compound & symmetry & method & remark & result \\
\hline
Sn2PbSi & R3m & PBEsol & - & elastic constant C33 76.97 GPa; elastic constant C44 16.29 GPa; ν_VRH 0.316; polycrystalline longitudinal elastic wave velocity vl 3.384 km/s; polycrystalline shear wave velocity 1.756 km/s; Debye temperature from elastic constants 183.9 K \\
ScZr2Al & P4/mmm & HSE06 & - & elastic constant C33 133.2 GPa; elastic constant C44 62.39 GPa; ν_VRH 0.287; polycrystalline longitudinal elastic wave velocity vl 5.441 km/s; polycrystalline shear wave velocity 2.976 km/s; Debye temperature from elastic constants 358.1 K \\
HfZrTiTe6 & P312 & HSE06+D3(BJ) & - & elastic constant C33 70.56 GPa; elastic constant C44 29.49 GPa; ν_VRH 0.180 \\
In2GaAsBi2 & I-4m2 & PBEsol & - & elastic constant C33 60.47 GPa; elastic constant C44 23.82 GPa; ν_VRH 0.314; polycrystalline longitudinal elastic wave velocity vl 3.164 km/s; polycrystalline shear wave velocity 1.648 km/s; Debye temperature from elastic constants 172.1 K \\
NbPtMo2S8 & P-6m2 & rVV10 & - & elastic constant C33 53.24 GPa; elastic constant C44 9.31 GPa; ν_VRH 0.293 \\
HfTaGaC & P-3m1 & PBEsol & - & elastic constant C33 295.6 GPa; elastic constant C44 131.3 GPa; ν_VRH 0.223; polycrystalline longitudinal elastic wave velocity vl 5.242 km/s; polycrystalline shear wave velocity 3.129 km/s; Debye temperature from elastic constants 419.1 K \\
KAuH3 & I4/mmm & PBEsol & - & elastic constant C33 44.95 GPa; elastic constant C44 16.31 GPa; ν_VRH 0.215; polycrystalline longitudinal elastic wave velocity vl 2.651 km/s; polycrystalline shear wave velocity 1.598 km/s; Debye temperature from elastic constants 221.0 K \\
CaNiC & P4_2/mmc & HSE12s & - & elastic constant C33 135.3 GPa; elastic constant C44 32.92 GPa; ν_VRH 0.292; polycrystalline longitudinal elastic wave velocity vl 6.556 km/s; polycrystalline shear wave velocity 3.553 km/s; Debye temperature from elastic constants 471.5 K \\
ScZr2MgN & P4/mmm & HSE06 & - & elastic constant C33 209.3 GPa; elastic constant C44 93.43 GPa; ν_VRH 0.210; polycrystalline longitudinal elastic wave velocity vl 7.077 km/s; polycrystalline shear wave velocity 4.289 km/s; Debye temperature from elastic constants 537.0 K \\
KNa2BiBr6 & R3 & HISS & - & elastic constant C33 21.30 GPa; elastic constant C44 6.87 GPa; ν_VRH 0.332; polycrystalline longitudinal elastic wave velocity vl 2.467 km/s; polycrystalline shear wave velocity 1.237 km/s; Debye temperature from elastic constants 127.2 K \\
CaZnGa3 & I-4m2 & PBEsol & - & elastic constant C33 147.2 GPa; elastic constant C44 43.42 GPa; ν_VRH 0.245; polycrystalline longitudinal elastic wave velocity vl 4.553 km/s; polycrystalline shear wave velocity 2.647 km/s; Debye temperature from elastic constants 329.2 K \\
Ba2ScNaO4 & P4/mmm & LDA & - & elastic constant C33 139.4 GPa; elastic constant C44 4.33 GPa; ν_VRH 0.360 \\
Hf2V2N3 & I4/mmm & PBEsol & - & elastic constant C33 439.8 GPa; elastic constant C44 121.3 GPa; ν_VRH 0.246; polycrystalline longitudinal elastic wave velocity vl 6.521 km/s; polycrystalline shear wave velocity 3.786 km/s; Debye temperature from elastic constants 559.1 K \\
Pt4Rh6LiAu & I4/mmm & r2SCAN & - & elastic constant C33 293.3 GPa; elastic constant C44 123.3 GPa; ν_VRH 0.309; polycrystalline longitudinal elastic wave velocity vl 4.787 km/s; polycrystalline shear wave velocity 2.518 km/s; Debye temperature from elastic constants 344.4 K \\
Ca2Sn2SbP & P4mm & PBEsol & - & elastic constant C33 74.01 GPa; elastic constant C44 16.39 GPa; Drude ħω_p (rms average over x, y and z) 4.122 eV; ħω_p,ab 4.896 eV; Drude plasma energy ħω_p along the c axis 1.742 eV; directionally averaged resistivity–mean free path product 26.54 10⁻¹⁶ Ω m² \\
Mg2PH & R-3m & PBEsol & - & elastic constant C33 100.4 GPa; elastic constant C44 11.34 GPa; ν_VRH 0.295; polycrystalline longitudinal elastic wave velocity vl 6.841 km/s; polycrystalline shear wave velocity 3.691 km/s; Debye temperature from elastic constants 449.5 K \\
MgHfF6 & R-3 & PBEsol & - & elastic constant C33 91.02 GPa; elastic constant C44 58.87 GPa; ν_VRH 0.235; polycrystalline longitudinal elastic wave velocity vl 5.019 km/s; polycrystalline shear wave velocity 2.954 km/s; Debye temperature from elastic constants 388.5 K \\
LaCoBN & P4/nmm & r2SCAN & - & elastic constant C33 279.7 GPa; elastic constant C44 72.08 GPa; ν_VRH 0.301; polycrystalline longitudinal elastic wave velocity vl 6.193 km/s; polycrystalline shear wave velocity 3.302 km/s; Debye temperature from elastic constants 470.3 K \\
CsAsSTe & R3m & LDA & - & elastic constant C33 82.86 GPa; elastic constant C44 24.52 GPa; ν_VRH 0.276; polycrystalline longitudinal elastic wave velocity vl 3.672 km/s; polycrystalline shear wave velocity 2.042 km/s; Debye temperature from elastic constants 220.5 K \\
LaFeGa5 & P4/mmm & HSE03 & not the ground state; doubtful & elastic constant C33 155.2 GPa; elastic constant C44 57.37 GPa; ν_VRH 0.230; polycrystalline longitudinal elastic wave velocity vl 4.822 km/s; polycrystalline shear wave velocity 2.857 km/s; Debye temperature from elastic constants 355.4 K \\
ZnAgSb & P4/nmm & PBEsol & - & elastic constant C33 122.3 GPa; elastic constant C44 5.92 GPa; ν_VRH 0.443; polycrystalline longitudinal elastic wave velocity vl 3.253 km/s; polycrystalline shear wave velocity 1.042 km/s; Debye temperature from elastic constants 130.7 K \\
ZrWAlC & P-3m1 & PBEsol & - & elastic constant C33 279.2 GPa; elastic constant C44 137.6 GPa; ν_VRH 0.232; polycrystalline longitudinal elastic wave velocity vl 6.020 km/s; polycrystalline shear wave velocity 3.558 km/s; Debye temperature from elastic constants 477.3 K \\
SrPbSO6 & P312 & LDA & - & elastic constant C33 117.6 GPa; elastic constant C44 43.78 GPa; ν_VRH 0.318; polycrystalline longitudinal elastic wave velocity vl 5.300 km/s; polycrystalline shear wave velocity 2.736 km/s; Debye temperature from elastic constants 388.8 K \\
YScAlN3 & P3m1 & N12 & - & elastic constant C33 434.1 GPa; elastic constant C44 124.4 GPa; ν_VRH 0.254; polycrystalline longitudinal elastic wave velocity vl 8.487 km/s; polycrystalline shear wave velocity 4.874 km/s; Debye temperature from elastic constants 723.5 K \\